Relaxed structures from a DFT study of a free-standing (010) film of 6 cation layers cut from antipolar orthorhombic (Pbca) ZrO2; indexed on a 10.1 × 5.3 × 5.1 Å cell, with 5 H2O taken up on each face per 51 Å² cell

They can include metastable forms, forms that only their symmetry keeps from distorting, and reference structures, such as a clean host or a free molecule. Many lattices were held, and may come from another functional. Learned potentials proposed many of the starting structures, and made any amorphous part.

A film (20 H, 58 O and 24 Zr atoms), relaxed in r2SCAN+rVV10:
102
Lattice="5.0853 0 0 0 10.0684 0 0 0 34.8" pbc="T T F"
H 0.923 7.225 7.016
O 0.78 8.086 7.42
H 4.91 8.061 7.731
H 3.924 3.143 7.905
H 2.765 8.143 8.124
O 3.542 7.908 8.647
O 4.297 2.873 8.747
H 0.553 5.015 8.796
H 1.901 10.049 8.756
H 4.472 1.107 9.103
H 3.173 6.094 9.104
H 1.552 3.022 9.239
H 0.859 8.007 9.215
O 2.58 5.383 9.424
O 2.442 0.184 9.527
O 5.008 0.373 9.473
O 0.045 5.305 9.557
O 1.813 2.954 10.166
O 0.714 7.995 10.184
Zr 3.827 3.875 10.502
Zr 3.797 8.911 10.488
Zr 1.202 1.087 11.006
Zr 1.337 6.139 11.015
O 4.391 2.146 11.441
O 3.234 7.167 11.431
O 0.008 4.806 12.024
O 2.54 9.839 12.014
O 2.573 4.786 12.143
O 5.054 9.821 12.149
O 1.86 2.109 12.749
O 0.683 7.143 12.759
Zr 3.784 1.173 13.219
Zr 3.843 6.205 13.22
Zr 1.249 3.869 13.586
Zr 1.293 8.907 13.589
O 4.422 2.925 14.07
O 3.206 7.96 14.066
O 0.008 0.234 14.656
O 2.533 5.267 14.653
O 2.55 0.235 14.775
O 5.076 5.269 14.778
O 1.878 2.93 15.38
O 0.665 7.966 15.382
Zr 3.795 3.878 15.856
Zr 3.831 8.913 15.855
Zr 1.248 1.168 16.213
Zr 1.293 6.202 16.213
O 4.42 2.115 16.692
O 3.207 7.149 16.691
O 0.011 4.812 17.291
O 2.529 9.846 17.289
O 2.553 4.812 17.411
O 5.072 9.846 17.411
O 1.877 2.116 18.008
O 0.664 7.149 18.009
Zr 3.791 1.167 18.487
Zr 3.835 6.201 18.487
Zr 1.252 3.877 18.847
Zr 1.288 8.911 18.846
O 4.419 2.931 19.318
O 3.207 7.963 19.32
O 0.008 0.233 19.924
O 2.532 5.269 19.924
O 2.551 0.231 20.044
O 5.075 5.267 20.051
O 1.88 2.923 20.633
O 0.665 7.959 20.635
Zr 3.789 3.87 21.112
Zr 3.835 8.903 21.114
Zr 1.243 1.167 21.481
Zr 1.301 6.205 21.486
O 4.407 2.111 21.944
O 3.226 7.142 21.952
O 0.03 4.782 22.562
O 2.515 9.824 22.552
O 2.545 4.802 22.676
O 5.079 9.836 22.678
O 1.852 2.134 23.268
O 0.698 7.168 23.272
Zr 3.752 1.104 23.686
Zr 3.875 6.122 23.699
Zr 1.264 3.87 24.196
Zr 1.263 8.908 24.202
O 4.348 2.972 24.521
O 3.275 7.992 24.53
O 5.058 0.29 25.132
O 2.597 5.236 25.145
O 2.518 0.337 25.264
O 0.041 5.393 25.255
H 3.587 8.118 25.436
H 4.222 3.019 25.493
H 1.936 1.058 25.578
H 0.595 6.122 25.605
H 3.088 4.991 25.933
H 4.61 0.101 25.961
O 1.589 2.87 26.042
O 0.778 7.917 25.957
H 0.792 2.699 26.559
H 1.134 8.229 26.792
H 2.918 2.854 26.912
O 3.879 2.867 27.23
H 3.971 3.647 27.784
